Calculated properties

Si(100)-(2×1), with one Cl on each dimer atom, etch step (*Ge)(*Si)SiCl2 + Cl(g) → (*Si)SiCl3 + *Ge• (Cl• breaking the Si-Ge back bond, from the Si side; once the site has reacted with 1 Cl2; Ge in place of one of the site's Si neighbours), 1.18 nm² cell by HSE06-D3(BJ)//r2SCAN+rVV10 (remark: not checked against measurements; includes the strain of a crowded layer; without the halogen atom's spin-orbit coupling) => adsorption energy of the unreacted molecule (negative = exothermic) -0.33 eV, E(product) − E(separated reactants) -2.58 eV
amorphous SiO2 with an OH coverage of 4.1 nm⁻², etch step (*O)3Si(OH) + HF(g) → (*O)2SiF(OH) + *OH (HF breaking the Si-O back bond), at one SiO₄ unit with initial-state Si–O distances of 1.60, 1.63, 1.64 and 1.64 Å, lateral cell area 1.45 nm² by ωB97M-V//r2SCAN+rVV10 with a CCSD(T) cluster correction (remark: not checked against measurements; one patch of a glass that a learned potential made; one site of one small amorphous model; the surface is metastable, as it has a lower form) => adsorption energy of the unreacted molecule (negative = exothermic) -0.57 eV, E(product) − E(separated reactants) -1.09 eV